First-principles data

## first transition state in the aqueous cleavage of the Si-Si bond of SiH(OH)-SiH2 in the ring SiH(OH)(SiH2)4 (a cluster model of amorphous silicon) by HF, 3 further explicit waters, etchant at 1 mol/L, associative path; at this point: Si-F forms and 2 H transfers
ωB97M-V/SMD//B3LYP-D4 results
Si–Si(leaving group) Wiberg bond index: 0.82
central Si atomic charge (IAO): 0.88 e
q_IAO(leaving Si): 0.06 e
Wiberg bond index of the forming Si–F bond: 0.30

## the first intermediate in the aqueous cleavage of the Si-Si bond of SiH(OH)-Si on an edge of a ten-atom cage cut from silicon and capped with H, as on a (100) face (a cluster model of silicon) by OH⁻, 3 further explicit waters, etchant at 1 mol/L, associative path; at this point: adduct
ωB97M-V/SMD//B3LYP-D4 results
Si–Si(leaving group) Wiberg bond index: 0.68
central Si atomic charge (IAO): 0.99 e
q_IAO(leaving Si): -0.13 e

## the second transition state in the aqueous oxidation of the Si-Si bond of Si(SiH3)F2-SiH3 (a cluster model of silicon) by peracetic acid, 3 further explicit waters, etchant at 1 mol/L, multistep oxidation; at this point: Si-O forms, Si-Si breaks and O-O breaks
ωB97M-V/SMD//B3LYP-D4 results
Si–Si(leaving group) Wiberg bond index: 0.71
central Si atomic charge (IAO): 1.27 e
q_IAO(leaving Si): 0.34 e

## first transition state in the aqueous cleavage of the Si-Si bond of Si(OH)3-SiH3 (a cluster model of silicon) by water, 6 further explicit waters, in pure water, associative path; at this point: Si-O forms and H transfer
ωB97M-V/SMD//B3LYP-D4 results
Si–Si(leaving group) Wiberg bond index: 0.86
central Si atomic charge (IAO): 1.53 e
q_IAO(leaving Si): 0.24 e
Wiberg bond index of the forming Si–O bond: 0.42